AuSn3 (I-42m) by r2SCAN -> Au–Sn nearest-neighbor distance 2.82 angstrom